| compound | symmetry | case | experiment | method | calculated band gap [eV] |
|---|---|---|---|---|---|
| PuSe2 | P4/nmm | +1.5% biaxial strain in the (001) plane | - | M06-SX | 0.00 |
| C6H8O4 | No. 1 | P = 1 GPa | - | DD-r2SCANH | 6.90 |
| Heusler ZrCo2Al | - | same cell size and shape as ZrCo2Ga | - | PBEsol | 0.00 |
| SrHfSe3 | No. 63 | - | - | HSE06 | 1.13 |
| Pd2Pt6Zr | No. 44 | - | - | r2SCAN+SOC | 0.00 |
| V5S4Se6 | P3m1 | - | - | HSE06+D3(BJ) | 0.00 |
| LaYAl2O6 | No. 44 | P = 6 GPa | - | r²SCAN | 4.66 |
| FeOCl | No. 13 | same cell size and shape as FeOBr | unstrained FeOCl (Pmmn): band gap = 1.9 eV | r2SCAN+rVV10 | 1.31 |